DFT results

CaNi2Cu2Al (space group Cmmm, orthorhombic) by DFT (r2SCAN) => magnetic moment 0.00 Bohr magnetons per atom
NiPtS2Br2 (space group P-3m1, trigonal) by r²SCAN+rVV10 (remark: the magnetic order is undecided) => magnetic moment 0.33 Bohr magnetons per atom
LiTi4O5 (space group I4/m, tetragonal) by DFT (r2SCAN) => magnetic moment 0.00 Bohr magnetons per atom
Ta2Mn3Si (space group P6_3/mmc, hexagonal) by DFT (r2SCAN) => magnetic moment 0.00 Bohr magnetons per atom
Sr4TiNb2WO12 (space group I4/mmm, tetragonal) by DFT (r2SCAN) => magnetic moment 0.00 Bohr magnetons per atom
Cs2Se6O12(SeO4) (space group P3, trigonal) by DFT (r2SCAN) => magnetic moment 0.00 Bohr magnetons per atom
Ca2La2Ag2Se3S3 (space group Pmn2_1, orthorhombic) by DFT (r2SCAN) => magnetic moment 0.00 Bohr magnetons per atom
ZnIn2Ga2As4Te (space group P1) by r²SCAN+rVV10 => magnetic moment 0.00 Bohr magnetons per atom
V5Ge3N (space group P6_3/mcm, hexagonal) by DFT (r2SCAN) => magnetic moment 0.00 Bohr magnetons per atom
CsBaP (space group P6_3/mmc, hexagonal) by r²SCAN+rVV10 => magnetic moment 0.00 Bohr magnetons per atom
Mg2ZnN2 (space group I4/mmm, tetragonal) by HSEsol => magnetic moment 0.00 Bohr magnetons per atom
BaCuGe (space group P6_3/mmc, hexagonal) by DFT (PBEsol) => magnetic moment 0.00 Bohr magnetons per atom
V2B3 (space group Cmcm, orthorhombic) by DFT (r2SCAN) => magnetic moment 0.00 Bohr magnetons per atom
Sn5P12S5 (space group Pm, monoclinic) by r²SCAN+rVV10 => magnetic moment 0.00 Bohr magnetons per atom
Sc2ReTc3 (space group P6_3/mmc, hexagonal) by DFT (r2SCAN) => magnetic moment 0.00 Bohr magnetons per atom
cubic trihafnium tetranitride (space group I-43d, cubic) by hybrid DFT (HSE06) => magnetic moment 0.00 Bohr magnetons per atom